Simulation summary

(110) Sc5AuAl4 surface (P4/mmm), 9.5 Å thick / BEEF-vdW / work function φ 3.78 eV